Relaxed structures from a DFT study of a neutral Te atom on As's site in clean GaAs(110)

They can include metastable forms and reference structures, such as a clean host or a free molecule. Learned potentials proposed many of the starting structures, and made any amorphous part.

A slab (As53Ga54H12Te, net moment 1 μB), relaxed in r2SCAN+rVV10 with the first 24 atoms held:
120
Lattice="11.9806 0 0 0 11.2954 0 0 0 30" pbc="T T F"
H 0 0.529 6.033
H 3.994 0.529 6.033
H 7.987 0.529 6.033
H 1.997 3.73 6
H 5.99 3.73 6
H 9.984 3.73 6
H 0 6.176 6.033
H 3.994 6.176 6.033
H 7.987 6.176 6.033
H 1.997 9.378 6
H 5.99 9.378 6
H 9.984 9.378 6
As 0 1.412 7.282
As 3.994 1.412 7.282
As 7.987 1.412 7.282
Ga 1.997 2.824 7.282
Ga 5.99 2.824 7.282
Ga 9.984 2.824 7.282
As 0 7.06 7.282
As 3.994 7.06 7.282
As 7.987 7.06 7.282
Ga 1.997 8.472 7.282
Ga 5.99 8.472 7.282
Ga 9.984 8.472 7.282
Ga 0 5.565 9.231
Ga 3.994 5.566 9.232
Ga 7.987 5.566 9.231
Ga 0 11.214 9.232
Ga 3.993 11.213 9.232
Ga 7.987 11.214 9.232
As 1.997 4.154 9.3
As 5.99 4.155 9.299
As 9.984 4.154 9.3
As 1.997 9.802 9.3
As 5.99 9.802 9.3
As 9.984 9.802 9.3
As 0 1.325 11.244
As 3.994 1.325 11.244
As 7.987 1.325 11.245
As 0 6.972 11.243
As 3.993 6.973 11.244
As 7.987 6.973 11.243
Ga 1.997 2.737 11.281
Ga 5.99 2.737 11.279
Ga 9.983 2.737 11.281
Ga 1.996 8.384 11.28
Ga 5.99 8.384 11.281
Ga 9.984 8.385 11.28
Ga -0.001 5.563 13.248
Ga 7.987 5.564 13.248
Ga 0 11.211 13.249
Ga 3.994 11.21 13.249
As 1.997 4.153 13.266
As 5.99 4.152 13.263
As 9.983 4.151 13.268
Ga 3.995 5.564 13.25
As 1.997 9.799 13.265
As 5.99 9.799 13.268
As 9.984 9.8 13.265
Ga 7.987 11.211 13.251
As 0.001 1.326 15.254
As 3.995 1.325 15.254
As 7.985 1.323 15.257
Ga 1.998 2.736 15.254
Ga 5.991 2.74 15.255
Ga 9.982 2.734 15.257
As 0 6.972 15.252
As 3.993 6.972 15.256
As 7.987 6.972 15.252
Ga 1.997 8.384 15.254
Ga 5.99 8.384 15.257
Ga 9.984 8.384 15.254
As 5.99 4.149 17.245
As 1.999 4.156 17.242
As 9.981 4.152 17.245
As 1.996 9.799 17.245
As 5.991 9.803 17.248
As 9.984 9.805 17.241
Ga 4.001 5.567 17.266
Ga 7.983 5.565 17.258
Ga 11.977 5.562 17.257
Ga 0 11.214 17.261
Ga 3.993 11.213 17.26
Ga 7.987 11.217 17.269
Ga 1.986 2.733 19.222
Ga 6.005 2.75 19.25
Ga 9.979 2.744 19.236
Ga 1.991 8.367 19.219
Ga 5.998 8.382 19.23
Ga 9.984 8.393 19.226
As 3.998 1.332 19.265
As 7.987 1.319 19.279
As 11.974 1.314 19.276
As 3.997 6.959 19.282
As 7.996 6.965 19.265
As 11.971 6.956 19.266
As 2.005 4.198 21.206
As 9.972 4.161 21.248
As 1.979 9.795 21.226
As 6.022 9.815 21.242
As 9.961 9.823 21.23
Ga 3.998 11.164 21.231
As 6.004 4.133 21.253
Ga 4.048 5.586 21.346
Ga 7.962 5.589 21.317
Ga 11.963 5.591 21.328
Ga 11.968 11.225 21.325
Ga 7.983 0.007 21.37
Ga 9.953 2.325 22.828
Ga 1.815 2.418 22.79
Ga 2 7.965 22.805
Ga 5.997 7.978 22.817
Ga 9.98 7.986 22.796
Ga 6.221 2.828 23.338
As 8.008 1.138 23.539
As 11.939 1.125 23.499
Te 4.002 1.206 23.533
As 3.999 6.797 23.498
As 7.993 6.79 23.481
As 11.976 6.797 23.481

A slab (As53Ga54H12Te, net moment 1 μB), relaxed in r2SCAN+rVV10 with the first 24 atoms held:
120
Lattice="11.9806 0 0 0 11.2954 0 0 0 30" pbc="T T F"
H 0 0.529 6.033
H 3.994 0.529 6.033
H 7.987 0.529 6.033
H 1.997 3.73 6
H 5.99 3.73 6
H 9.984 3.73 6
H 0 6.176 6.033
H 3.994 6.176 6.033
H 7.987 6.176 6.033
H 1.997 9.378 6
H 5.99 9.378 6
H 9.984 9.378 6
As 0 1.412 7.282
As 3.994 1.412 7.282
As 7.987 1.412 7.282
Ga 1.997 2.824 7.282
Ga 5.99 2.824 7.282
Ga 9.984 2.824 7.282
As 0 7.06 7.282
As 3.994 7.06 7.282
As 7.987 7.06 7.282
Ga 1.997 8.472 7.282
Ga 5.99 8.472 7.282
Ga 9.984 8.472 7.282
Ga 0 5.566 9.232
Ga 3.993 5.566 9.232
Ga 7.988 5.566 9.232
Ga 0 11.214 9.232
Ga 3.993 11.213 9.232
Ga 7.987 11.213 9.232
As 1.997 4.154 9.301
As 5.99 4.156 9.297
As 9.984 4.154 9.301
As 1.996 9.802 9.3
As 5.99 9.802 9.301
As 9.984 9.802 9.3
As 0 1.326 11.244
As 3.994 1.324 11.245
As 7.987 1.324 11.245
As 0 6.971 11.244
As 3.993 6.974 11.244
As 7.987 6.974 11.244
Ga 1.998 2.737 11.281
Ga 5.99 2.736 11.274
Ga 9.983 2.737 11.281
Ga 1.996 8.384 11.279
Ga 5.99 8.385 11.282
Ga 9.985 8.384 11.279
Ga 0 5.561 13.25
As 1.998 4.151 13.268
As 5.99 4.153 13.256
As 9.982 4.151 13.268
Ga 3.993 5.565 13.25
Ga 7.987 5.565 13.25
As 1.996 9.8 13.264
As 5.99 9.799 13.269
As 9.985 9.8 13.264
Ga 0 11.213 13.25
Ga 3.993 11.211 13.252
Ga 7.987 11.211 13.252
Ga 5.99 2.734 15.238
As 0 1.328 15.254
As 3.993 1.321 15.259
As 7.988 1.321 15.259
Ga 1.999 2.736 15.258
Ga 9.982 2.736 15.258
As 0 6.969 15.253
As 3.993 6.974 15.257
As 7.988 6.974 15.257
Ga 1.993 8.384 15.252
Ga 5.99 8.386 15.261
Ga 9.988 8.384 15.252
As 1.994 4.154 17.248
As 5.99 4.162 17.219
As 9.986 4.154 17.248
As 1.985 9.799 17.24
As 5.99 9.806 17.25
As 9.996 9.799 17.24
Ga 0 5.568 17.265
Ga 3.986 5.566 17.263
Ga 7.995 5.566 17.263
Ga 0 11.229 17.269
Ga 3.982 11.206 17.268
Ga 7.999 11.206 17.268
Ga 5.99 2.644 19.111
Ga 1.993 2.753 19.243
Ga 9.988 2.753 19.243
Ga 1.978 8.39 19.229
Ga 5.99 8.409 19.249
Ga 10.003 8.39 19.229
As 0 1.325 19.285
As 3.971 1.3 19.285
As 8.01 1.3 19.285
As 0 6.943 19.285
As 3.989 6.982 19.263
As 7.991 6.982 19.263
As 2.004 9.834 21.212
As 5.99 9.849 21.241
As 9.977 9.834 21.212
As 1.987 4.147 21.277
Te 5.99 4.068 21.348
As 9.993 4.147 21.277
Ga 0 11.24 21.345
Ga 0 5.582 21.365
Ga 3.883 5.688 21.351
Ga 8.097 5.688 21.351
Ga 4 11.276 21.389
Ga 7.981 11.276 21.389
Ga 1.979 8.034 22.812
Ga 5.99 8.023 22.813
Ga 10.001 8.034 22.812
Ga 2.014 2.304 22.876
Ga 9.966 2.304 22.876
As 0 1.137 23.499
As 0 6.827 23.501
As 3.981 6.85 23.509
As 8 6.85 23.509
As 3.935 1.056 23.572
As 8.046 1.056 23.572
Ga 5.99 2.446 23.6

A slab (As53Ga54H12Te, net moment 1 μB), relaxed in r2SCAN+rVV10 with the first 24 atoms held:
120
Lattice="11.9806 0 0 0 11.2954 0 0 0 30" pbc="T T F"
H 0 0.529 6.033
H 3.994 0.529 6.033
H 7.987 0.529 6.033
H 1.997 3.73 6
H 5.99 3.73 6
H 9.984 3.73 6
H 0 6.176 6.033
H 3.994 6.176 6.033
H 7.987 6.176 6.033
H 1.997 9.378 6
H 5.99 9.378 6
H 9.984 9.378 6
As 0 1.412 7.282
As 3.994 1.412 7.282
As 7.987 1.412 7.282
Ga 1.997 2.824 7.282
Ga 5.99 2.824 7.282
Ga 9.984 2.824 7.282
As 0 7.06 7.282
As 3.994 7.06 7.282
As 7.987 7.06 7.282
Ga 1.997 8.472 7.282
Ga 5.99 8.472 7.282
Ga 9.984 8.472 7.282
Ga -0.001 5.566 9.232
Ga 3.994 5.567 9.233
Ga 7.988 5.566 9.232
Ga 0 11.213 9.232
Ga 3.994 11.211 9.228
Ga 7.987 11.213 9.232
As 1.997 4.156 9.3
As 5.99 4.156 9.3
As 9.984 4.154 9.3
As 1.997 9.801 9.301
As 5.99 9.801 9.301
As 9.984 9.802 9.3
As 0.001 1.325 11.244
As 3.994 1.328 11.234
As 7.986 1.325 11.244
As -0.001 6.972 11.245
As 3.994 6.972 11.248
As 7.988 6.972 11.245
Ga 1.995 2.738 11.279
Ga 5.992 2.738 11.279
Ga 9.984 2.734 11.279
Ga 1.996 8.383 11.282
Ga 5.991 8.383 11.282
Ga 9.984 8.385 11.281
Ga 3.994 11.208 13.23
As 9.984 4.146 13.265
As 1.996 4.151 13.267
As 5.991 4.151 13.267
Ga 3.994 5.562 13.255
Ga 7.991 5.561 13.251
Ga 11.976 5.561 13.251
As 1.996 9.798 13.268
As 5.992 9.798 13.268
As 9.984 9.804 13.264
Ga 0 11.213 13.251
Ga 7.987 11.213 13.251
As 3.994 1.338 15.225
Ga 6 8.37 15.25
As 7.994 1.324 15.259
As 11.974 1.323 15.26
Ga 1.981 2.737 15.257
Ga 6.006 2.737 15.257
Ga 9.984 2.747 15.265
As 3.994 6.97 15.26
As 8 6.972 15.251
As 11.968 6.972 15.251
Ga 1.987 8.37 15.25
Ga 9.984 8.399 15.258
Ga 3.993 11.097 17.11
As 1.986 4.181 17.226
As 6.001 4.181 17.226
As 1.969 9.77 17.25
As 6.018 9.77 17.25
As 9.984 4.154 17.257
Ga 3.993 5.581 17.282
Ga 8.003 5.59 17.275
Ga 11.965 5.59 17.275
As 9.984 9.798 17.257
Ga 7.995 11.22 17.27
Ga 11.973 11.22 17.271
Ga 9.984 2.731 19.25
Te 3.993 1.285 19.325
As 8.011 1.284 19.306
As 11.956 1.285 19.306
Ga 1.827 2.852 19.25
Ga 6.16 2.852 19.25
As 3.993 6.949 19.302
As 7.99 6.956 19.305
As 11.978 6.956 19.305
Ga 2.001 8.366 19.262
Ga 5.986 8.366 19.262
Ga 9.984 8.381 19.256
As 9.984 4.147 21.248
As 1.985 4.166 21.285
As 6.002 4.166 21.284
As 1.965 9.762 21.285
As 6.022 9.761 21.285
As 9.984 9.796 21.257
Ga 3.993 5.589 21.372
Ga 8.004 5.598 21.388
Ga 11.964 5.598 21.388
Ga 7.995 11.24 21.407
Ga 11.973 11.241 21.408
Ga 3.994 11.07 21.636
Ga 1.98 2.262 22.782
Ga 6.007 2.263 22.783
Ga 9.984 2.294 22.796
Ga 1.978 7.885 22.815
Ga 6.009 7.885 22.815
Ga 9.984 7.936 22.803
As 7.998 1.145 23.547
As 11.969 1.145 23.548
As 3.994 6.761 23.533
As 3.993 1.196 23.604
As 8.01 6.765 23.551
As 11.957 6.765 23.551

A slab (As53Ga54H12Te, net moment 1 μB), relaxed in r2SCAN+rVV10 with the first 24 atoms held:
120
Lattice="11.9806 0 0 0 11.2954 0 0 0 30" pbc="T T F"
H 0 0.529 6.033
H 3.994 0.529 6.033
H 7.987 0.529 6.033
H 1.997 3.73 6
H 5.99 3.73 6
H 9.984 3.73 6
H 0 6.176 6.033
H 3.994 6.176 6.033
H 7.987 6.176 6.033
H 1.997 9.378 6
H 5.99 9.378 6
H 9.984 9.378 6
As 0 1.412 7.282
As 3.994 1.412 7.282
As 7.987 1.412 7.282
Ga 1.997 2.824 7.282
Ga 5.99 2.824 7.282
Ga 9.984 2.824 7.282
As 0 7.06 7.282
As 3.994 7.06 7.282
As 7.987 7.06 7.282
Ga 1.997 8.472 7.282
Ga 5.99 8.472 7.282
Ga 9.984 8.472 7.282
Ga 0 5.565 9.232
Ga 3.992 5.568 9.233
Ga 7.989 5.568 9.233
Ga 0 11.214 9.233
Ga 3.993 11.213 9.232
Ga 7.988 11.213 9.232
As 1.997 4.155 9.299
As 5.99 4.159 9.293
As 9.983 4.155 9.299
As 1.996 9.801 9.301
As 5.99 9.801 9.302
As 9.984 9.801 9.301
As 0 1.329 11.243
As 3.992 1.323 11.246
As 7.988 1.323 11.246
As 0 6.967 11.245
As 3.993 6.973 11.248
As 7.988 6.973 11.248
Ga 1.997 2.738 11.279
Ga 5.99 2.734 11.262
Ga 9.984 2.738 11.279
Ga 1.992 8.383 11.281
Ga 5.99 8.384 11.285
Ga 9.989 8.383 11.281
As 5.99 4.163 13.24
Ga 3.984 11.197 13.246
Ga 7.997 11.197 13.246
As 1.991 4.15 13.268
As 9.99 4.15 13.268
Ga 0 5.573 13.262
Ga 3.979 5.563 13.255
Ga 8.002 5.563 13.255
As 1.984 9.8 13.263
As 5.99 9.797 13.272
As 9.997 9.799 13.263
Ga 0 11.227 13.255
Ga 5.99 2.616 15.106
As 3.982 7 15.243
As 7.999 7 15.243
As 0 1.322 15.272
As 3.965 1.293 15.263
As 8.016 1.293 15.263
Ga 1.99 2.744 15.261
Ga 9.991 2.744 15.261
As 0 6.972 15.271
Ga 1.979 8.409 15.267
Ga 5.99 8.401 15.277
Ga 10.002 8.409 15.267
As 1.971 4.134 17.266
Te 5.99 4.14 17.282
As 10.009 4.134 17.266
Ga 0 5.575 17.294
Ga 3.822 5.697 17.293
Ga 8.158 5.697 17.293
As 1.991 9.798 17.269
As 5.99 9.796 17.269
As 9.99 9.798 17.269
Ga 0 11.221 17.298
Ga 3.993 11.2 17.3
Ga 7.987 11.2 17.3
As 0 1.298 19.316
As 3.957 1.262 19.332
As 8.024 1.262 19.332
Ga 1.99 2.726 19.28
Ga 9.991 2.726 19.28
As 0 6.947 19.312
As 3.983 6.976 19.34
As 7.997 6.976 19.34
Ga 1.979 8.39 19.278
Ga 5.99 8.386 19.27
Ga 10.001 8.39 19.278
Ga 5.99 2.569 19.492
As 1.994 4.142 21.269
As 9.987 4.142 21.269
As 5.99 4.151 21.328
As 1.982 9.786 21.281
As 5.99 9.794 21.271
As 9.999 9.786 21.281
Ga 0 5.577 21.389
Ga 3.981 5.574 21.401
Ga 7.999 5.574 21.401
Ga 0 11.233 21.402
Ga 3.98 11.207 21.425
Ga 8.001 11.207 21.424
Ga 5.99 2.246 22.826
Ga 1.997 2.278 22.813
Ga 9.984 2.278 22.813
Ga 1.986 7.917 22.814
Ga 5.99 7.915 22.795
Ga 9.995 7.917 22.814
As 0 1.14 23.543
As 0 6.758 23.544
As 3.989 6.781 23.538
As 7.992 6.781 23.538
As 3.981 1.128 23.557
As 8 1.128 23.557

A slab (As53Ga54H12Te, net moment 1 μB), relaxed in r2SCAN+rVV10 with the first 24 atoms held:
120
Lattice="11.9806 0 0 0 11.2954 0 0 0 30" pbc="T T F"
H 0 0.529 6.033
H 3.994 0.529 6.033
H 7.987 0.529 6.033
H 1.997 3.73 6
H 5.99 3.73 6
H 9.984 3.73 6
H 0 6.176 6.033
H 3.994 6.176 6.033
H 7.987 6.176 6.033
H 1.997 9.378 6
H 5.99 9.378 6
H 9.984 9.378 6
As 0 1.412 7.282
As 3.994 1.412 7.282
As 7.987 1.412 7.282
Ga 1.997 2.824 7.282
Ga 5.99 2.824 7.282
Ga 9.984 2.824 7.282
As 0 7.06 7.282
As 3.994 7.06 7.282
As 7.987 7.06 7.282
Ga 1.997 8.472 7.282
Ga 5.99 8.472 7.282
Ga 9.984 8.472 7.282
Ga 0 5.578 9.242
Ga 3.976 5.569 9.237
Ga 8.005 5.569 9.237
Ga 0 11.226 9.237
Ga 3.984 11.2 9.226
Ga 7.997 11.2 9.226
As 1.99 4.153 9.302
As 5.99 4.172 9.286
As 9.991 4.153 9.302
As 1.985 9.802 9.297
As 5.99 9.799 9.303
As 9.995 9.802 9.297
Ga 5.99 2.614 11.136
As 3.981 7.001 11.233
As 7.999 7.001 11.233
As 0 1.322 11.261
As 3.963 1.292 11.251
As 8.018 1.292 11.251
Ga 1.989 2.745 11.288
Ga 9.992 2.745 11.288
As 0 6.971 11.261
Ga 1.978 8.41 11.294
Ga 5.99 8.402 11.302
Ga 10.002 8.41 11.294
As 1.97 4.129 13.294
Te 5.99 4.142 13.305
As 10.01 4.129 13.294
Ga 0 5.574 13.287
Ga 3.817 5.696 13.285
Ga 8.163 5.696 13.285
As 1.99 9.796 13.294
As 5.99 9.793 13.292
As 9.99 9.796 13.294
Ga 0 11.22 13.287
Ga 3.993 11.198 13.288
Ga 7.988 11.198 13.288
As 0 1.314 15.294
As 3.96 1.281 15.307
As 8.02 1.281 15.307
Ga 1.989 2.735 15.319
Ga 9.991 2.735 15.319
As 0 6.964 15.294
As 3.982 6.991 15.323
As 7.999 6.991 15.323
Ga 1.979 8.4 15.312
Ga 5.99 8.393 15.3
Ga 10.002 8.4 15.312
Ga 5.99 2.589 15.5
As 1.99 4.137 17.295
As 9.99 4.137 17.295
As 5.99 4.15 17.334
Ga 3.978 5.549 17.331
Ga 8.003 5.549 17.331
Ga 0 5.559 17.322
As 1.982 9.784 17.302
As 5.99 9.783 17.291
As 9.998 9.784 17.302
Ga 0 11.213 17.33
Ga 3.982 11.18 17.344
Ga 7.999 11.18 17.344
As 0 1.293 19.334
As 3.992 1.286 19.334
As 7.988 1.286 19.334
Ga 1.997 2.706 19.296
Ga 5.99 2.702 19.326
Ga 9.983 2.706 19.296
As 0 6.925 19.335
As 3.992 6.933 19.332
As 7.988 6.933 19.332
Ga 1.991 8.346 19.294
Ga 5.99 8.349 19.287
Ga 9.99 8.346 19.294
As 1.999 4.129 21.282
As 5.99 4.132 21.302
As 9.982 4.129 21.282
As 1.996 9.776 21.275
As 5.99 9.777 21.271
As 9.985 9.776 21.275
Ga 0 5.555 21.412
Ga 3.992 5.562 21.413
Ga 7.989 5.562 21.413
Ga 0 11.207 21.406
Ga 3.992 11.204 21.409
Ga 7.988 11.204 21.409
Ga 1.998 2.254 22.814
Ga 5.99 2.255 22.83
Ga 9.983 2.254 22.814
Ga 1.995 7.909 22.813
Ga 5.99 7.911 22.812
Ga 9.985 7.909 22.813
As 0 1.114 23.546
As 3.992 1.109 23.549
As 7.989 1.109 23.549
As 0 6.766 23.548
As 3.994 6.772 23.549
As 7.987 6.772 23.549

A slab (As53Ga54H12Te, net moment 1 μB), relaxed in r2SCAN+rVV10 with the first 24 atoms held:
120
Lattice="11.9806 0 0 0 11.2954 0 0 0 30" pbc="T T F"
H 0 0.529 6.033
H 3.994 0.529 6.033
H 7.987 0.529 6.033
H 1.997 3.73 6
H 5.99 3.73 6
H 9.984 3.73 6
H 0 6.176 6.033
H 3.994 6.176 6.033
H 7.987 6.176 6.033
H 1.997 9.378 6
H 5.99 9.378 6
H 9.984 9.378 6
As 0 1.412 7.282
As 3.994 1.412 7.282
As 7.987 1.412 7.282
Ga 1.997 2.824 7.282
Ga 5.99 2.824 7.282
Ga 9.984 2.824 7.282
As 0 7.06 7.282
As 3.994 7.06 7.282
As 7.987 7.06 7.282
Ga 1.997 8.472 7.282
Ga 5.99 8.472 7.282
Ga 9.984 8.472 7.282
Ga -0.001 5.566 9.232
Ga 3.993 5.567 9.233
Ga 7.988 5.567 9.232
Ga 0 11.213 9.232
Ga 3.993 11.211 9.228
Ga 7.987 11.213 9.232
As 1.997 4.155 9.301
As 5.99 4.157 9.297
As 9.984 4.154 9.301
As 1.996 9.801 9.301
As 5.99 9.801 9.302
As 9.984 9.802 9.301
As 0.001 1.326 11.244
As 3.994 1.327 11.235
As 7.986 1.324 11.244
As -0.001 6.971 11.245
As 3.993 6.972 11.247
As 7.988 6.972 11.245
Ga 1.996 2.738 11.282
Ga 5.992 2.739 11.275
Ga 9.983 2.735 11.282
Ga 1.995 8.383 11.282
Ga 5.991 8.383 11.283
Ga 9.985 8.385 11.282
Ga 7.991 5.562 13.25
Ga 3.993 11.208 13.231
As 9.983 4.146 13.269
As 1.996 4.151 13.273
As 5.991 4.151 13.261
Ga 3.994 5.562 13.254
Ga 11.976 5.56 13.251
As 1.994 9.799 13.268
As 5.991 9.798 13.272
As 9.985 9.805 13.265
Ga 0 11.215 13.25
Ga 7.987 11.213 13.251
As 3.994 1.336 15.228
As 7.992 1.321 15.261
As 11.973 1.324 15.261
Ga 1.984 2.736 15.265
Ga 6.006 2.739 15.252
Ga 9.981 2.746 15.271
As 3.992 6.971 15.26
As 8.001 6.974 15.251
As 11.968 6.971 15.252
Ga 1.986 8.371 15.25
Ga 6 8.37 15.256
Ga 9.985 8.4 15.259
Ga 3.993 11.103 17.121
As 1.99 4.178 17.238
As 6 4.177 17.22
As 9.978 4.155 17.265
Ga 4.001 5.583 17.282
Ga 7.994 5.593 17.275
Ga 11.965 5.582 17.272
As 1.968 9.771 17.252
As 6.019 9.775 17.257
As 9.985 9.797 17.262
Ga 7.996 11.226 17.281
Ga 11.973 11.222 17.274
Te 4.005 1.3 19.329
As 8.006 1.299 19.31
As 11.956 1.291 19.308
Ga 9.981 2.742 19.263
Ga 1.833 2.856 19.267
Ga 6.166 2.885 19.273
As 11.978 6.948 19.299
As 3.998 6.955 19.302
As 7.985 6.962 19.305
Ga 1.999 8.365 19.26
Ga 5.985 8.388 19.277
Ga 9.985 8.381 19.259
As 9.963 9.816 21.249
As 6.003 4.126 21.333
As 1.998 4.171 21.309
As 9.973 4.151 21.273
As 1.983 9.78 21.272
As 6.017 9.81 21.297
Ga 7.983 0 21.436
Ga 4.032 5.568 21.358
Ga 7.968 5.576 21.375
Ga 11.965 5.577 21.379
Ga 11.972 11.214 21.395
Ga 3.995 11.127 21.667
Ga 1.982 7.936 22.837
Ga 9.982 7.984 22.825
Ga 2.003 2.294 22.873
Ga 9.961 2.311 22.866
Ga 6.01 7.949 22.851
Ga 6.014 2.629 23.311
As 11.972 1.141 23.523
As 3.997 6.777 23.512
As 8.009 6.78 23.531
As 11.96 6.78 23.53
As 4 1.209 23.637
As 7.986 1.158 23.567

A slab (As53Ga54H12Te, net moment 1 μB), relaxed in r2SCAN+rVV10 with the first 24 atoms held:
120
Lattice="11.9806 0 0 0 11.2954 0 0 0 30" pbc="T T F"
H 0 0.529 6.033
H 3.994 0.529 6.033
H 7.987 0.529 6.033
H 1.997 3.73 6
H 5.99 3.73 6
H 9.984 3.73 6
H 0 6.176 6.033
H 3.994 6.176 6.033
H 7.987 6.176 6.033
H 1.997 9.378 6
H 5.99 9.378 6
H 9.984 9.378 6
As 0 1.412 7.282
As 3.994 1.412 7.282
As 7.987 1.412 7.282
Ga 1.997 2.824 7.282
Ga 5.99 2.824 7.282
Ga 9.984 2.824 7.282
As 0 7.06 7.282
As 3.994 7.06 7.282
As 7.987 7.06 7.282
Ga 1.997 8.472 7.282
Ga 5.99 8.472 7.282
Ga 9.984 8.472 7.282
Ga 0 5.564 9.232
Ga 3.991 5.568 9.233
Ga 7.989 5.568 9.233
Ga 0 11.214 9.233
Ga 3.993 11.213 9.233
Ga 7.988 11.213 9.233
As 1.998 4.154 9.3
As 5.99 4.16 9.29
As 9.983 4.154 9.3
As 1.996 9.801 9.301
As 5.99 9.8 9.303
As 9.985 9.801 9.301
As 0 1.33 11.244
As 3.993 1.323 11.247
As 7.988 1.323 11.247
As 0 6.966 11.245
As 3.992 6.973 11.249
As 7.989 6.973 11.249
Ga 1.998 2.739 11.282
Ga 5.99 2.734 11.256
Ga 9.983 2.739 11.282
Ga 1.991 8.383 11.282
Ga 5.99 8.384 11.287
Ga 9.99 8.383 11.282
As 5.99 4.163 13.232
Ga 3.983 11.196 13.248
Ga 7.998 11.196 13.248
As 1.991 4.15 13.272
As 9.99 4.15 13.272
Ga 0 5.574 13.264
Ga 3.979 5.563 13.256
Ga 8.002 5.563 13.256
As 1.982 9.8 13.263
As 5.99 9.796 13.276
As 9.998 9.8 13.263
Ga 0 11.23 13.257
Ga 5.99 2.617 15.097
As 3.98 7.001 15.244
As 8 7.001 15.244
As 0 1.322 15.277
As 3.966 1.29 15.266
As 8.015 1.29 15.265
Ga 1.992 2.743 15.267
Ga 9.989 2.743 15.267
As 0 6.973 15.273
Ga 1.979 8.412 15.27
Ga 5.99 8.401 15.284
Ga 10.002 8.412 15.27
As 1.976 4.133 17.274
Te 5.99 4.142 17.265
As 10.005 4.133 17.274
Ga 0 5.568 17.293
Ga 3.829 5.698 17.296
Ga 8.152 5.698 17.296
As 1.992 9.799 17.276
As 5.99 9.8 17.277
As 9.989 9.799 17.276
Ga 0 11.223 17.307
Ga 3.994 11.208 17.314
Ga 7.987 11.208 17.314
As 0 1.307 19.321
As 3.967 1.28 19.34
As 8.014 1.28 19.34
Ga 1.994 2.737 19.296
Ga 9.987 2.737 19.296
As 0 6.94 19.308
As 3.987 6.98 19.344
As 7.994 6.98 19.344
Ga 1.977 8.391 19.284
Ga 5.99 8.405 19.284
Ga 10.003 8.391 19.284
Ga 5.99 2.615 19.501
As 2.001 4.142 21.297
As 9.98 4.142 21.297
As 1.997 9.806 21.277
As 5.99 9.836 21.283
As 9.984 9.806 21.277
As 5.99 4.115 21.376
Ga 4.011 5.547 21.392
Ga 7.969 5.547 21.392
Ga 0 5.559 21.384
Ga 0 11.22 21.402
Ga 3.986 11.256 21.452
Ga 7.994 11.256 21.452
Ga 1.989 7.958 22.833
Ga 5.99 7.975 22.833
Ga 9.991 7.958 22.833
Ga 2.017 2.291 22.886
Ga 9.963 2.291 22.886
Ga 5.991 2.578 23.325
As 0 1.14 23.537
As 0 6.772 23.529
As 3.994 6.792 23.52
As 7.986 6.792 23.52
As 3.995 1.138 23.576
As 7.986 1.139 23.576

A slab (As53Ga54H12Te, net moment 1 μB), relaxed in r2SCAN+rVV10 with the first 24 atoms held:
120
Lattice="11.9806 0 0 0 11.2954 0 0 0 30" pbc="T T F"
H 0 0.529 6.033
H 3.994 0.529 6.033
H 7.987 0.529 6.033
H 1.997 3.73 6
H 5.99 3.73 6
H 9.984 3.73 6
H 0 6.176 6.033
H 3.994 6.176 6.033
H 7.987 6.176 6.033
H 1.997 9.378 6
H 5.99 9.378 6
H 9.984 9.378 6
As 0 1.412 7.282
As 3.994 1.412 7.282
As 7.987 1.412 7.282
Ga 1.997 2.824 7.282
Ga 5.99 2.824 7.282
Ga 9.984 2.824 7.282
As 0 7.06 7.282
As 3.994 7.06 7.282
As 7.987 7.06 7.282
Ga 1.997 8.472 7.282
Ga 5.99 8.472 7.282
Ga 9.984 8.472 7.282
Ga 0 5.578 9.242
Ga 3.975 5.569 9.237
Ga 8.006 5.569 9.237
Ga 0 11.227 9.239
Ga 3.983 11.2 9.227
Ga 7.997 11.2 9.227
As 1.99 4.153 9.303
As 5.99 4.174 9.281
As 9.991 4.153 9.303
As 1.985 9.801 9.298
As 5.99 9.799 9.305
As 9.996 9.801 9.298
Ga 5.99 2.616 11.13
As 3.98 7.001 11.234
As 8 7.001 11.234
As 0 1.323 11.263
As 3.964 1.292 11.253
As 8.017 1.292 11.253
Ga 1.989 2.746 11.291
Ga 9.991 2.746 11.291
As 0 6.97 11.262
Ga 1.977 8.41 11.297
Ga 5.99 8.401 11.306
Ga 10.004 8.41 11.296
As 1.971 4.129 13.3
Te 5.99 4.144 13.296
As 10.009 4.129 13.3
Ga 0 5.574 13.29
Ga 3.819 5.697 13.287
Ga 8.162 5.697 13.287
As 1.99 9.798 13.297
As 5.99 9.793 13.297
As 9.991 9.798 13.297
Ga 0 11.223 13.291
Ga 3.993 11.199 13.292
Ga 7.987 11.199 13.292
As 0 1.315 15.301
As 3.964 1.279 15.313
As 8.017 1.279 15.313
Ga 1.993 2.735 15.328
Ga 9.988 2.735 15.328
As 0 6.964 15.298
As 3.98 6.994 15.325
As 8 6.994 15.325
Ga 1.978 8.404 15.318
Ga 5.99 8.395 15.309
Ga 10.002 8.404 15.318
Ga 5.99 2.599 15.499
As 1.995 4.139 17.304
As 9.986 4.139 17.304
As 5.99 4.151 17.336
Ga 0 5.553 17.322
Ga 3.985 5.552 17.335
Ga 7.996 5.552 17.335
As 1.982 9.785 17.313
As 5.99 9.787 17.303
As 9.999 9.785 17.314
Ga 0 11.217 17.343
Ga 3.981 11.186 17.361
Ga 7.999 11.186 17.361
As 0 1.302 19.345
As 3.998 1.303 19.346
As 7.982 1.303 19.346
Ga 2 2.718 19.311
Ga 9.98 2.718 19.311
As 0 6.919 19.333
As 3.996 6.94 19.336
As 7.985 6.94 19.336
Ga 1.988 8.349 19.303
Ga 9.992 8.35 19.303
Ga 5.99 8.371 19.308
Ga 5.99 2.731 19.356
As 2.008 4.129 21.311
As 9.972 4.13 21.311
As 2.011 9.797 21.277
As 5.99 9.823 21.29
As 9.969 9.797 21.276
As 5.99 4.094 21.356
Ga 0 5.532 21.408
Ga 4.023 5.538 21.405
Ga 7.957 5.538 21.405
Ga 0 11.193 21.412
Ga 3.998 11.26 21.446
Ga 7.982 11.26 21.446
Ga 1.996 7.953 22.84
Ga 5.99 7.968 22.847
Ga 9.984 7.953 22.84
Ga 2.018 2.274 22.895
Ga 9.963 2.274 22.894
Ga 5.991 2.548 23.285
As 0 1.119 23.542
As 0 6.775 23.535
As 3.995 6.783 23.533
As 7.985 6.783 23.533
As 3.998 1.122 23.582
As 7.983 1.122 23.582
